Computed values

formula  case  method  calculated band-gap energy [eV]
Bi1 Sb1 Se3  sheet, strained +0.75% along both in-plane axes  PBE0@PBE  1.67